{"formula": "amorphous SiO2 with 4.1 OH per nm², carrying the product of Ru(chd)(CO)3 → Ru(chd)(CO)2* + CO", "case": "reaction Ru(chd)(CO)2* + H2 → Ru(chd)(CO)(H2)* + CO (with the co-reactant's H-H bond parted), 1.45 nm² cell, gas at 10 Pa", "xc": "transition-state theory on r2SCAN+rVV10", "remark": "not checked against measurements; a higher saddle may lie on the way; one patch of a glass that a learned potential made; the precursor's own reaction is doubtful; the slab has a lower form", "log10 of the attempt frequency for reaction from the adsorbed state in s⁻¹ at 250 °C": 10.3, "log10 of the forward rate constant from the adsorbed state (s⁻¹) at 250 °C": -2.5}
{"formula": "decomposition of chemisorbed or physisorbed Al(C2H5)Br to surface-bound Al(C2H5) and Br on Al/Sc-terminated Al3Sc(111)", "xc": "rev-vdW-DF2", "remark": "this method missed its lab check", "E_a from the adsorbed reactant [eV]": 0.11}
{"formula": "an N vacancy near the interface of Si3N4 on the polar faces of GaN", "case": "1.4 Å into the GaN from interface 1, the Ga face, (0001), of GaN against Si3N4, total charge +2, reaction: H in the N vacancy → the vacancy + H on a nearby anion", "xc": "r²SCAN", "remark": "one path at one site in one model; only H's modes are counted; not checked against measurements", "ZPE(TS) − ZPE(initial state), H isotope [eV]": 0.013, "ΔE_ZPE‡ (forward, D) [eV]": 0.010, "ZPE correction to the reverse activation energy (H) [eV]": -0.173, "ΔE_ZPE,rev (D) [eV]": -0.122, "ZPE correction to the reaction energy (H) [eV]": 0.186, "zero-point energy correction to the reaction energy, with deuterium [eV]": 0.132}
{"formula": "low-density a-InGaZnO4 (ρ = 5.53 g/cm³)", "case": "O atom (bonded to 1 In and 2 Ga; 3.06 Å from the defect) at an O vacancy holding one H (charge +1; as H on metal; the missing O was bonded to 2 In and 1 Zn; nearest metals In at 1.9 Å, In at 2.0 Å, In at 3.2 Å, Zn at 3.4 Å and In at 3.4 Å)", "xc": "r²SCAN", "remark": "not checked against measurements; a learned potential made the glass; includes a lasting rearrangement of the glass; without the cell's charged background, about 0.2 eV higher per unit of positive charge; with the core hole its sign may differ", "initial-state chemical shift of the O 1s binding energy from its mean in the defect-free film [eV]": 0.32, "defect-induced initial-state shift in the O 1s binding energy of the same atom [eV]": -0.18}
{"formula": "PZT 50/50", "sg": "No. 160", "case": "Cu at the Pb position, substitutional 3a site bonded to 9 O, mean bond length at the site 2.77 Å, chemical-potential limit that minimises the formation energy, μ_Cu − μ_Cu(elemental) = -0.47 eV, μ_Pb − μ_Pb(elemental) = -1.39 eV", "xc": "r2SCAN with HSE06 band edges", "remark": "not checked against measurements", "charge-state +1 formation energy (E_F at the VB maximum) [eV]": -0.06, "charge-state 0 formation energy (E_F at the VB maximum) [eV]": 0.97, "charge-state -1 formation energy (E_F at the VB maximum) [eV]": 3.13, "formation energy with the Fermi level at midgap [eV]": 0.97}
{"formula": "Zr5AlPb3", "sg": "No. 193", "case": "r2SCAN-optimized geometry", "xc": "r2SCAN + Boltzmann transport with a constant mean free path", "remark": "this method missed its lab check; the mean Hall coefficient's sign depends on the scattering that is assumed; the bands' parts of the mean Hall coefficient nearly cancel, so unequal scattering could change even its sign; so anisotropic that a polycrystal's value can lie far from the mean", "ordinary low-field Hall coefficient R_H for B ∥ a at 295 K (negative for electrons) [×10⁻¹⁰ m³/C]": -3.13, "low-field ordinary Hall coefficient R_H at 295 K for B ∥ c [×10⁻¹⁰ m³/C]": 4.69, "direction-averaged ordinary low-field Hall coefficient R_H at 295 K (negative for electrons) [×10⁻¹⁰ m³/C]": -0.523}
{"formula": "dissociation of adsorbed HCO into adsorbed CO and an adsorbed H atom on Ni-terminated δ-Ni2Si(100) (axes b < a < c)", "xc": "RPBE//rev-vdW-DF2", "E_a from the adsorbed reactant [eV]": 0.70}
{"formula": "aqueous cleavage of the Si-Si bond of SiH2-SiH2 in the ring SiH2(SiH2)3 (a cluster model of amorphous silicon) by HF", "case": "3 additional explicit water molecules, 1 M etchant, associative pathway, not the lowest path found", "xc": "ωB97M-V/SMD//B3LYP-D4", "remark": "this method missed its lab check", "overall free-energy barrier ΔG‡ (25 °C, largest climb from the reactants or any earlier minimum) [kJ/mol]": 82.0}
{"formula": "rutile germania", "case": "missing Ge atom, charge -3, spin 1/2, about C1 symmetry, nucleus: Ge with 6 O at 1.76 to 1.98 Å, 4.33 Å from the atom with the most spin", "xc": "r2SCAN on HSE06 geometries", "remark": "the isotropic part lacks core polarization", "isotropic ⁷³Ge hyperfine constant [MHz]": 1.64, "b(⁷³Ge) (hyperfine tensor with A∥ = a + 2b) [MHz]": 0.01}
{"formula": "MoO2F2 + SiHCl3 → MoO2(SiCl3)F + HF (silylation, gas phase)", "xc": "PBE0-D3(BJ)//ωB97X-D3(BJ)", "remark": "not checked against measurements; a species has a lower, rearranged form", "enthalpy of reaction at 298 K [kJ/mol]": 106.5}
{"formula": "partially F-terminated AlN(0001) (three F to every four top Al atoms)", "case": "surface Al atom (bonded to F and 3 N; 1.8 Å below the adsorbate-free surface's top heavy atom; Al-F 1.80 Å, Al-N 1.88 Å) beside reacted HCl (split into Cl (on Al) and H (on F)), 1.00 nm⁻² coverage", "xc": "PBEsol ΔSCF on r2SCAN+rVV10 geometries", "remark": "its lab check passed, but had no case like this; the slab has an unscreened polarization field; the slab's own field lowers the top's lines by roughly 0.55 eV against the substrate's; other products may be lower", "XPS chemical shift of Al 2p3/2 from the substrate component [eV]": 0.49}
{"formula": "4H-silicon carbide", "case": "Ga at the C position, polytype 4H, C h-site, defect charge +2, spin 2S = 3, no carrier-phonon scattering, N_def = 1×10²⁰ cm⁻³", "xc": "PBEsol (partly with r2SCAN force constants) + T-matrix and Boltzmann transport", "remark": "the same calculation in r2SCAN missed its lab check on dopants that give free carriers; the defect's scattering is probably a little low; leaves out scattering by the defect's spin or reorientation; from a small supercell, whose images affect the defect strongly", "mean inverse phonon lifetime at 2 THz from defect-induced force-constant changes alone [ns⁻¹]": 0.37, "mean inverse phonon lifetime at 3 THz from defect-induced force-constant changes alone [ns⁻¹]": 1.9, "mean inverse phonon lifetime at 4 THz from defect-induced force-constant changes alone [ns⁻¹]": 7.3, "mean inverse phonon lifetime at 6 THz from defect-induced force-constant changes alone [ns⁻¹]": 220, "mean inverse phonon lifetime at 8 THz from defect-induced force-constant changes alone [ns⁻¹]": 140, "mean inverse phonon lifetime at 12 THz from defect-induced force-constant changes alone [ns⁻¹]": 110}
{"formula": "Si–N bond cleavage by HF together with H3O⁺ in the silicon nitride cluster model Si(NH2)2(OH)-NHSiH3 in aqueous solution", "case": "associative mechanism, 3 additional explicit waters, preformed etchant complex at 1 mol/L", "xc": "r2SCAN-D4/SMD//B3LYP-D4", "remark": "this method missed its lab check", "ΔG(separated reactants → reactant complex) at 25 °C [kJ/mol]": -29.7, "Gibbs energy of activation for TS1 measured from the separated reactants (Si-F formation and H transfer, 25 °C) [kJ/mol]": -14.8, "ΔG for forming the first intermediate, an adduct, from the separate reactants at 25 °C [kJ/mol]": -59.8, "free energy of intermediate 2 (an adduct) with respect to the isolated reactants at 25 °C [kJ/mol]": -108.9, "ΔG(TS3, Si–O formation) vs. separated reactants at 25 °C [kJ/mol]": -77.1, "Int3 adduct free energy vs. free reactants (25 °C) [kJ/mol]": -95.9}
{"formula": "amorphous carbon-doped silicon oxide (SiCOH) with a methyl/Si molar ratio of one third (represented by Si30C10O55H30)", "case": "reaction Si-O + H2O → Si-OH + H-O of one molecule with one Si-O bond, for one 1.64 Å Si–O bond selected for low transition-state energy, attacked Si coordinated by 3 O and 1 C, leaving O by 2 Si, Si–O–Si angle 124°", "xc": "PBE0-D3(BJ) on r2SCAN+rVV10 geometries", "remark": "the glass is a bond-switching model", "calculated E_g(Γ) before the molecule arrives [eV]": 8.00, "calculated Γ–Γ gap of the periodic cell at the reactant-complex geometry [eV]": 7.60, "calculated transition-state band gap at Γ [eV]": 7.70, "calculated Γ-point electronic gap of the cell in the reaction's final state [eV]": 7.83}
{"formula": "dissociation of adsorbed BHF2 into adsorbed BF2 and H on Rh(111)", "xc": "harmonic transition-state theory on r2SCAN+rVV10//rev-vdW-DF2", "remark": "the same calculation in rev-vdW-DF2 missed its lab check on barriers; no saddle, as the path falls straight to the products; the slab's lower magnetic state isn't used; a reactant or product has no intact minimum", "300 °C reverse rate constant per site at unit coverages, log10(k/s⁻¹)": 3.8}
{"formula": "the reaction MoH2(EtCp)* → MoH(EtCp)* + H* on Mo(110)", "xc": "harmonic transition-state theory on optB88-vdW//rev-vdW-DF2", "remark": "the same calculation in rev-vdW-DF2 missed its lab check on barriers", "200 °C forward rate constant, log10(k/s⁻¹)": 10.6, "300 °C forward rate constant, log10(k/s⁻¹)": 11.1, "400 °C forward rate constant, log10(k/s⁻¹)": 11.4, "300 °C reverse rate constant per site at unit coverages, log10(k/s⁻¹)": 11.0}
{"formula": "monoclinic hafnia", "case": "C at the O position, O site type: 3 × Hf at mean 2.08 Å, spin polarization 0 μB at q = +2 and 1 μB at q = +1, metastable minimum used for q = +2", "xc": "HSE", "remark": "one charge is never the lowest (negative U); the spin is unsure", "generalized coordinate change ΔQ, charge states +2/+1 [amu^½ Å]": 2.62, "maximum ionic displacement between the +2 and +1 charge states [Å]": 0.18}
{"formula": "hydroxylated alpha-Al2O3 (0001) carrying 15.3 × 10¹⁴ bridging OH/cm²", "case": "band of the Al-O stretch of OH bonded to two Al and Hf (mixed with the motion of the slab's own bonds; bend of OH bonded to two Al; the lower in wavenumber of 2 such; one mode per cell) at the reacting site after the step O-H* + O-HfCl3* → (O)2HfCl2* + HCl (earlier: HfCl4 binds at O-H and loses Cl as HCl), 1.4 nm² surface cell", "xc": "r2SCAN+rVV10", "remark": "the product may have lower forms", "mean bond length ⟨r⟩ of the stretching bonds [Å]": 1.873, "Cartesian IFC between the bonded atoms in the bond direction [eV/Å²]": 6.7}
{"formula": "the gas-phase reaction Ga(iPrCp)3 → Ga(iPrCp)2 + iPrCp", "xc": "PBE0-D3(BJ)", "smallest Ga-C interatomic distance to the leaving ligand in the reactant [Å]": 2.014, "largest Ga-C separation between the centre and the leaving ligand in the reactant [Å]": 3.357, "total bond order to the leaving ligand (Wiberg-Mayer analysis)": 0.91, "reciprocal of the compliance constant of the bond that breaks [N/m]": 172, "total Bader charge of the departing ligand in the reactant complex [e]": -0.44, "electronic dissociation energy to unrelaxed fragments [kJ/mol]": 317}
{"formula": "C2H6 adsorbed on bare MgO(100)", "case": "coverage 0.71 per nm², intact", "xc": "r2SCAN+rVV10", "closest nonbonded contact between adsorbate H and surface Mg [Å]": 2.56, "largest-magnitude change in C-H bond length on adsorption (signed) [Å]": 0.004, "maximum change in C–C bond length upon adsorption [Å]": 0.000}
{"formula": "NiAl (CsCl prototype), Σ3 (112)[1-10] symmetric tilt grain boundary, W on Ni site", "case": "ground-state solute position, one solute per 0.80 nm² of boundary", "xc": "r²SCAN", "shortest W-Al distance from the solute [Å]": 2.51, "shortest W-Ni distance from the solute [Å]": 2.80, "Bader charge of the tungsten solute [e]": -3.11, "Hirshfeld-partitioned magnetic moment of solute W [μB]": 0.00, "atomic volume of the W solute (Voronoi) [Å^3]": 13.1}
{"formula": "the gas-phase ion-pair formation e⁻ + AgMe → Ag⁺ + CH3⁻ + e⁻", "xc": "PBE0-D3(BJ)//ωB97X-D3(BJ)", "remark": "not checked against measurements", "thermodynamic threshold energy at 0 K [eV]": 9.43}
{"formula": "2H-MoSe2 (P63/mmc) substitutionally doped with vanadium to 5.0×10²⁰ cm⁻³ (3.12% of the molybdenum sites)", "case": "neutral dopants periodically arranged in the layered bulk, cell fixed to the undoped r2SCAN+rVV10 one, spin-orbit interaction omitted", "xc": "TASK on r2SCAN+rVV10 geometries", "remark": "not checked against measurements", "calculated bandgap of the undoped material [eV]": 1.223}
{"formula": "gas-phase protolysis Ru(C2H5)Cp(CO)2 + N2H4 → Ru(NH2NH)Cp(CO)2 + C2H6", "xc": "r2SCAN-D4//ωB97X-D3(BJ)", "remark": "the same calculation in ωB97M-V missed its lab check on activation energies", "298 K activation enthalpy for the singlet channel measured from the separated-reactant asymptote [kJ/mol]": 188.0}
{"formula": "otherwise H-covered Si(110)", "case": "reaction F* + H* → HF(g) (recombinative desorption) at two bonded surface atoms (Si-F and Ge-H), 1.25 nm² cell", "xc": "transition-state theory on HSE06-D3(BJ)//r2SCAN+rVV10 with a CCSD(T) cluster correction", "remark": "r2SCAN+rVV10 missed its lab check on barriers; the products lie above the transition state", "log10 of the barrier-crossing rate constant (k in s⁻¹) at 400 °C": -8.8, "log10 of the barrier-crossing rate constant (k in s⁻¹) at 600 °C": -3.7, "log10 of the barrier-crossing rate constant (k in s⁻¹) at 800 °C": -0.5, "log10 of the barrier-crossing rate constant (k in s⁻¹) at 1000 °C": 1.7}
{"formula": "the aqueous cleavage of the Ga-O bond of Ga(OH)2(H2O)-OSi(OH)3 (a cluster model of a silicate of Ga) by HF2⁻", "case": "3 further explicit waters, etchant at 1 mol/L, a path on which the metal first binds the new group", "xc": "ωB97M-V/SMD//B3LYP-D4", "remark": "this method missed its lab check; includes the metal's uptake of water; the metal may hold too few waters; forms with a further bridge, which can be much lower, were left out", "ΔG(separated reactants → reactant complex) at 25 °C [kJ/mol]": -13.7, "Gibbs energy of activation for TS1 measured from the separated reactants (Ga-F formation and H transfer, 25 °C) [kJ/mol]": 7.9, "relative Gibbs energy of intermediate 1 (bond intact, new group other than H2O on the metal center, 25 °C, separated reactants = 0) [kJ/mol]": -35.8, "Gibbs free energy of TS2 (Ga–F bond formation) relative to the separated reactants at 25 °C [kJ/mol]": -1.8, "ΔG of the second intermediate vs. separated reactants (bond intact, new ligand other than H2O on the metal, 25 °C) [kJ/mol]": -46.5, "ΔG(separated reactants → H-transfer TS3) at 25 °C [kJ/mol]": -10.1}
{"formula": "gas-phase ligand exchange Ru(Me-amd)2(CO)2 + Si2H6 → RuH(Me-amd)(CO)2 + CH3NC(CH3)N(CH3)SiH2SiH3", "case": "Me-amd: N,N'-dimethylacetamidinate", "xc": "ωB97M-V//ωB97X-D3(BJ)", "remark": "not checked against measurements", "H(TS) − ΣH(isolated starting reactants) at 298 K for step 2 of 2 on the singlet path [kJ/mol]": 62.7}
{"formula": "amorphous In-Ga-Zn oxide (In:Ga:Zn = 1:3:2)", "case": "O atom (bonded to 3 Ga and 1 Zn; 3.37 Å from the defect) at an O vacancy holding two H (charge 0; as two H on metals; the missing O was bonded to 2 Ga and 1 Zn; nearest metals Ga at 1.7 Å, Zn at 2.0 Å, Ga at 2.0 Å, Ga at 3.1 Å and In at 3.4 Å)", "xc": "r²SCAN", "remark": "not checked against measurements; a learned potential made the glass; with the core hole its sign may differ", "initial-state chemical shift of the O 1s binding energy from its mean in the defect-free film [eV]": 0.29, "defect-induced initial-state shift in the O 1s binding energy of the same atom [eV]": 0.10}
{"formula": "periodic stack of TiO2 and GeO2 (110) layers sharing one rutile lattice", "case": "2 and 2 cation planes in turn, stress-free, space group Pmma", "xc": "r2SCAN+rVV10", "remark": "not checked against measurements", "normalised weight w_O at the valence band edge": 0.99, "Ti contribution to the conduction band minimum": 0.81, "Ge contribution to the conduction band minimum": 0.11, "O contribution to the conduction band minimum": 0.09}
{"formula": "loss of one Cl atom from adsorbed SiH3Cl to the surface, forming SiH3* and Cl*, on Si-terminated NiSi2(111)", "xc": "RPBE//rev-vdW-DF2", "remark": "not checked against measurements", "reaction energy for separately adsorbed reactants and products [eV]": -0.76}
{"formula": "ferroelectric o-phase (Pca21) HfO2 (001) layer between two grounded Al (111) contacts", "case": "single-domain film of 8 cation layers, sharp interfaces, fcc Al electrodes strained to the film lattice, P relative to cubic fluorite", "xc": "self-consistent HSE06 on r2SCAN+rVV10 geometries", "remark": "not checked against measurements; the electrode is strained by up to 7.3%; a hybrid is unreliable in the metal", "out-of-plane electric field E_film (negative if opposed to the polarization P) [MV/cm]": 0.4}
{"formula": "gaseous Pt(allyl)2", "case": "name: bis(allyl)platinum", "xc": "ωB97M-V without VV10//ωB97X-D3(BJ)", "net dipole moment [D]": 0.35}